First-principles data

We ran r2SCAN on Co3CaAs8O16 [P2/m] and found that its bulk elastic modulus is 59 GPa.
We ran r²SCAN+U on FeNi3CsO8 [R-3m] and found that its bulk elastic modulus is 58 GPa.